Simulation summary

| formula | method | remark | result |
|---|---|---|---|
| hexagonal Pd2Si(10-10)/cubic GeTe(100) | r2SCAN+rVV10 with HSE06 band edges | this method failed a lab check: a barrier's change between two metals on one substrate | barrier height Φ_Bn 0.32 eV; barrier height Φ_Bp -0.06 eV |
| Pd(111)–LiGaO2(100) interface | r2SCAN+rVV10 with HSE06 band edges | - | barrier height Φ_Bn 2.27 eV |
| Ni(111)–LaInO3(010) interface | r2SCAN+rVV10 with HSE06 band edges | the interface didn't stay intact | barrier height Φ_Bn 1.87 eV |
| ML BiOCl contacted by RuAl(110) | r2SCAN+rVV10 with HSE06 band edges | this method failed a lab check: a barrier's change between two contacts, against spectra | barrier height Φ_Bn -0.368 eV |
| IrSi on AlGaN2(0001) | r2SCAN with HSE06 band edges | this method failed its lab check | barrier height Φ_Bn 0.83 eV |
| Fm-3m Ag(111) on R3c BiAlO3(11-20) | r2SCAN+rVV10 with HSE06 band edges | this method failed a lab check: a barrier's change between two metals on one substrate | barrier height Φ_Bn 0.77 eV |
| orthorhombic TaB(010)/cubic Bi12GeO20(100) | r2SCAN+rVV10 with HSE06 band edges | this method failed a lab check: a barrier's change between two metals on one substrate | barrier height Φ_Bn 0.41 eV |
| ML BiOCl contacted by Mo(100) | r2SCAN+rVV10 with HSE06 band edges | this method failed a lab check: a barrier's change between two contacts, against spectra | barrier height Φ_Bn -0.647 eV |
| InAlAs2(001) contacted by Tl | r2SCAN with HSE06 band edges | this method failed a lab check: a barrier's change between two contacts on one III–V crystal; this method failed a lab check: a barrier's change between two nitrides or other such compounds on Si or Ge | barrier height Φ_Bn 0.75 eV; barrier height Φ_Bp 0.61 eV |
| orthorhombic Cu3Al(100)/orthorhombic PbCl2(001) | r2SCAN+rVV10 with HSE06 band edges | this method failed a lab check: a barrier's change between two metals on one substrate | barrier height Φ_Bn 0.98 eV |
| tetragonal TiH2(101)/tetragonal BiOF(001) | r2SCAN+rVV10 with HSE06 band edges | this method failed a lab check: a barrier's change between two metals on one substrate | barrier height Φ_Bn -0.04 eV |
| 4H-SiC covered by amorphous AlO0.33N0.78 | r2SCAN with hybrid band edges | a learned potential made the glass; this method failed a lab check: barrier for electrons | conduction-band edge of AlO0.33N0.78 above that of 4H-SiC 0.437 eV |
| AlN(0001) contacted by Hf | r2SCAN with HSE06 band edges | this method failed its lab check | barrier height Φ_Bn 3.30 eV; barrier height Φ_Bp 2.31 eV |
| Ga2AsP covered by amorphous AlN | r2SCAN with hybrid band edges | a learned potential made the glass; this method failed its lab check | conduction-band edge of AlN above that of Ga2AsP 0.489 eV |
| PtIn2 on InP(001) | r2SCAN with HSE06 band edges | this method failed its lab check | barrier height Φ_Bn 0.56 eV; barrier height Φ_Bp 0.77 eV |
| W(111) (Pm-3n)/rhombohedral KHoS2(0001) | r2SCAN+rVV10 with HSE06 band edges | this method failed a lab check: a barrier's change between two metals on one substrate; 4f levels left out | barrier height Φ_Bn 2.87 eV; barrier height Φ_Bp 0.31 eV |